[DFT (PBEsol)] LiHFeAsO5 [P-1], Cd substituting for Li, 1 in 4 (remark: not the ground state): net spin moment of the cell = 19 μB, largest spin moment on one atom = 3.853 μB
[DFT-LDA] MgIrP [Pnma, #62], (100) surface, 9.5 Å slab: work function = 4.44 eV
[DFT (PBEsol)] ordered ZnS0.2Se0.4Te0.4 [Cm, #8], P-on-Se substitution (P_Se) (site 1 of 2), 1/6 substitution: substitution energy = 1.54 eV
[HSE12] MgSnZn2O4 [Cm, #8], (010) surface, 6.7 Å slab (remark: doubtful: it includes the strain energy of another functional's geometry): surface energy = 0.41 J/m2
[rVV10] GeO [Pca21, #29], P-on-O substitution (P_O), 1/16 substitution: net spin moment of the cell = 1 μB, largest spin moment on one atom = 0.238 μB
[hybrid DFT (HSE06)] Ca5MgSe6 [P-62m] (remark: doubtful: the cell and its end members may not have kept one structure): energy of mixing from MgSe and CaSe in the P63mc structure = 24.69 meV/atom
[DFT (r2SCAN)] TlCO2H [Pnna], (001) surface, 5.8 Å film: surface energy = 0.26 J/m2
[rVV10] In2SiS3 [P-1]: lattice constant a = 6.481 Å, lattice constant b = 6.710 Å, lattice constant c = 8.291 Å
[PBEsol+D3(BJ)] LaHCl2 [Cmcm, #63]: hole mass (harmonic mean over directions) = 3.759 m_e
[vdW-DF-C09] ordered Mg0.25Hg0.25Zn0.5Se [Cm, #8]: volume = 25.4 Å³/atom
[MS-B86bl] LuScO2 [R-3m], S substituting for O, 12.5% S (remark: doubtful): calculated gap between filled and empty levels = 0.000 eV
[hybrid DFT (HSE06)] Sc6ReO12 [R-3, #148], (11-20) surface, 9.2 Å slab: magnetic moment = 0.05 μB/atom